DFT results

Q: What does HSE06 on r2SCAN geometries give for an O atom (neighbours Zn at 1.85 Å (which has 3 O), Ga at 1.90 Å (4 O), In at 2.12 Å (3 O); 2.68 Å from the defect) at an O vacancy (charge 0; the missing O was bonded to 2 In and 1 Zn; nearest metals In at 2.1 Å, In at 2.2 Å, Zn at 2.5 Å, Zn at 2.8 Å and Zn at 3.6 Å) in a-InGaZnO4 (low density, 4.75 g/cc) (remark: such values missed their lab check; a learned potential made the glass)?
A: The ¹⁷O quadrupole coupling constant (C_Q) is 5.03 MHz and the asymmetry parameter η of the electric field gradient tensor is 0.78.